DFT results

At the DFT (PBEsol) level, BaCu2GaGe in I-4m2 shows a lowest Γ-point phonon frequency excluding acoustic modes (imaginary reported as negative) of 83.84 cm-1.
According to DFT (r2SCAN), LaZrSbO6 in P312 (remark: doubtful) has a direction-averaged hole mass mh (harmonic mean) of 2.117 m_0.